## TiNb3C2As2 (P3m1)
r2SCAN meta-GGA results
plasma frequency: 3.98 eV
root-mean-square Fermi velocity: 5.73 ×10⁵ m/s
product of electrical resistivity ρ and carrier mean free path λ: 18.5 ×10⁻¹⁶ Ω m²
smallest intraband plasma frequency: 3.81 eV
largest intraband plasma frequency: 4.30 eV
resistivity–mean free path product along the best axis: 16.0 ×10⁻¹⁶ Ω m²

## ZnMn₂GaO₆ (#1)
r2SCAN+U results
mean Bader charge on zinc atoms: 1.37 e
mean Bader charge on manganese atoms: 1.94 e
mean Bader charge on gallium atoms: 1.99 e
mean Bader charge on oxygen atoms: -1.21 e

## C₁₉H₁₇N (#4)
r2SCAN+rVV10 results
mean Bader charge on carbon atoms: 0.02 e
mean Bader charge on hydrogen atoms: 0.05 e
mean Bader charge on nitrogen atoms: -1.23 e

## Rb₂LiAlP₂ (#72)
r2SCAN+rVV10 results
distance between the nearest aluminum and phosphorus atoms: 2.42 Å
distance between the nearest lithium and phosphorus atoms: 2.66 Å
distance between the nearest rubidium and phosphorus atoms: 3.39 Å

## C₆H₆AgLiN₄ (#14)
r2SCAN+rVV10 results
shear modulus of elasticity: 4.5 GPa
Young's modulus E: 11.9 GPa
Poisson ratio (ν): 0.33
density: 1.87 g cm⁻³
bulk modulus B: 10.5 GPa
universal anisotropy factor AU: 2.6

## SrMgPt₂In (#119)
r2SCAN meta-GGA results
remark: metallic, and in good metals electrons carry most of the heat
K/μ: 3.24
longitudinal sound velocity vL: 3.63 km/s
transverse wave speed cT: 1.70 km/s
Debye-averaged speed of sound: 1.91 km/s
Debye temperature (ΘD): 202 K
κph,min: 0.49 W/m-K

## Ca₃Ni₃In (#63)
r2SCAN meta-GGA results
ΔEf: -0.21 eV per atom

## RbSbSeO₆ (#149)
r2SCAN meta-GGA results
distance between the nearest selenium and oxygen atoms: 1.82 Å
distance between the nearest antimony and oxygen atoms: 2.00 Å
distance between the nearest rubidium and oxygen atoms: 2.88 Å

## Li₂MnBr₆ (#148)
r2SCAN+U+rVV10 results
distance between the nearest manganese and bromine atoms: 2.48 Å
distance between the nearest lithium and bromine atoms: 2.67 Å

## Ca₅Cu₂Cd (#140)
r2SCAN meta-GGA results
reflectivity for light of wavelength 450 nm: 66 %
reflectivity for light of wavelength 550 nm: 71 %
reflectivity for light of wavelength 633 nm: 73 %
reflectivity for light of wavelength 650 nm: 73 %

## V₄SnC₂S (#187), recoil-free γ-ray resonance absorption by tin-119
r2SCAN meta-GGA results
tin isomer shift referenced to SnO₂ or CaSnO₃: 2.02 mm/s
quadrupole splitting (QS) at the Sn site: 2.30 mm/s
electric field gradient Vzz at Sn: -27.7 ×10²¹ V/m²
electric field gradient asymmetry η at the tin nucleus: 0.00

## NiAuBi (#216)
HSE06 hybrid DFT results
calculated electronic band gap Eg with SOC included: 0.00 eV

## anti-Th3P4-type Pr₄As₃
r2SCAN+rVV10 results
mean Bader charge on praseodymium atoms: 1.36 e
mean Bader charge on arsenic atoms: -1.81 e

## Zn₂PaI₈ (#12)
r2SCAN+rVV10 results
magnetic moment per atom: 0.00 Bohr magnetons per atom

## ZrPt₉Al₂ (#123)
r2SCAN meta-GGA results
atomic volume: 15.2 Å³ per atom

## LaPtAu (#51)
r2SCAN meta-GGA results
interband imaginary permittivity ε″ at 0.5 eV: 44
interband imaginary permittivity ε″ at 0.75 eV: 37
interband imaginary permittivity ε″ at 1 eV: 33
interband imaginary permittivity ε″ at 1.25 eV: 27
interband imaginary permittivity ε″ at 1.5 eV: 21
interband imaginary permittivity ε″ at 2 eV: 13